First-principles data

Zn3AlSbTe3 (Pmn21) by r²SCAN -> shear modulus 27 GPa, Young's modulus 68 GPa
RhBO3 (R-3c) by r²SCAN -> shear modulus 118 GPa, Young's modulus 303 GPa
tetragonal NiCu5Be2 (P4/mmm, no. 123) by r²SCAN -> shear modulus 65 GPa, Young's modulus 173 GPa
rhombohedral VO(OH) (R3m, no. 160) by r²SCAN+rVV10 -> shear modulus 37 GPa, Young's modulus 100 GPa
YMnNbO6 (Cm) by r²SCAN -> shear modulus 68 GPa, Young's modulus 177 GPa
orthorhombic CoBe2Al4 (Cmcm, no. 63) by r²SCAN -> shear modulus 65 GPa, Young's modulus 165 GPa
cubic CdIn6As4Se4 (F-43m, no. 216) by r²SCAN+rVV10 -> shear modulus 21 GPa, Young's modulus 55 GPa
Mg6SeS5 (C2/m) by r²SCAN -> shear modulus 55 GPa, Young's modulus 134 GPa